First-principles data

- ZrTaZn<sub>4</sub> (F-43m, No. 216): r²SCAN total DOS at the Fermi energy calculated with SOC 0.51 per eV per atom, atomisation energy per atom including spin-orbit effects 3.39 eV per atom